Calculated properties

We ran HSE06 with spin–orbit coupling on electrons in LuSF [R-3m] and found that its Seebeck coefficient at 600 K and a carrier concentration of 1e+18 cm⁻³ is -621 μV/K, its Seebeck coefficient at 600 K and a carrier concentration of 1e+19 cm⁻³ is -423 μV/K, its Seebeck coefficient at 600 K and a carrier concentration of 1e+20 cm⁻³ is -231 μV/K and its Seebeck coefficient at 600 K and a carrier concentration of 1e+21 cm⁻³ is -81 μV/K. We ran r2SCAN with spin–orbit coupling on NaSb [P21/c] (remark: The undoped crystal's own electrons and holes change the coefficient by 10 μV/K or more up to 10¹⁸ per cm³ at 600 K and up to 10¹⁹ at 900 K, and the second set's often at heavier doping and lower temperature too. Those values, of which some even have their sign reversed, hang on the gap, and on giving electrons and holes the same relaxation time. r2SCAN usually makes a gap too narrow. HSE06 gives these bands a gap of 0.89 eV) and found that its intrinsic carrier concentration at 600 K is 1.1e+17 cm⁻³ and its intrinsic carrier concentration at 900 K is 2.6e+18 cm⁻³. We ran r²SCAN on Li2SrTa2O7 [I4/mmm] and found that its distance between the nearest tantalum and oxygen atoms is 1.87 Å, its distance between the nearest lithium and oxygen atoms is 2.06 Å and its distance between the nearest strontium and oxygen atoms is 2.74 Å. When tetragonal ScSn2 [#141] is calculated with PBEsol with spin–orbit coupling, the rms Fermi velocity is 0.55 ×10⁶ m/s, the logarithmic average phonon frequency ω_log is 13 meV, the Allen–Dynes root-mean-square phonon frequency ω2 is 16 meV, the λ⟨ω²⟩ is 110 meV², the phonon energy at which the cumulative electron-phonon coupling λ(ω) reaches half its total is 14 meV and the ħω_max is 28 meV. When Y5Al3C4 [P4/mbm] is calculated with r²SCAN, the maximum phonon frequency is 594 cm-1, the centroid of the phonon DOS is 290 cm-1, the Debye temperature from the first moment of the phonon density of states is 556 K, the max. phononic bandgap width is 71 cm-1, the ZPVE is 53.9 meV per atom and the specific heat cv at 298 K is 0.434 J/g·K. We ran r2SCAN+rVV10 on monoclinic Sn2SiF8 [#12] and found that its distance between the nearest silicon and fluorine atoms is 1.68 Å and its distance between the nearest tin and fluorine atoms is 2.09 Å. We ran HSE06 with spin–orbit coupling on monoclinic TlCu3Se2 [#12] and found that its smallest principal value of intrinsic σ/τ at 300 K is 4.8e-06 ×10¹⁸ per Ω m s, its smallest principal value of intrinsic σ/τ at 600 K is 0.0076 ×10¹⁸ per Ω m s and its smallest principal value of intrinsic σ/τ at 900 K is 0.13 ×10¹⁸ per Ω m s. We ran r2SCAN+U on triclinic CuCo2(AsO4)2 [#2] (at 300 K) and found that its lattice thermal conductivity κL is 7.4 W m⁻¹ K⁻¹, its isotopically pure lattice thermal conductivity is 7.4 W m⁻¹ K⁻¹, its lattice thermal conductivity at a grain size of 100 nm is 4.9 W m⁻¹ K⁻¹, its phonon thermal diffusivity Dph is 2.9 mm²/s, its volumetric heat capacity at constant volume is 2.54 MJ/(m³ K) and its Cv-weighted anharmonic phonon linewidth as % of frequency is 1.7.